Simulation summary

Task: estimate the LDA result for monoclinic Ga2Te4S (C2/m).
Answer: volume 28 Å³ per atom

Task: estimate the PET-MAD-S 1.6 (machine-learned potential) result for a neutral selenium-on-cadmium antisite (Se_Cd) (site 3 of 3) in rhombohedral ordered CdS0.8Se0.2 (R-3m) (30-atom host supercell, chemical potentials taken from the elemental phases).
Answer: formation energy 2.4 eV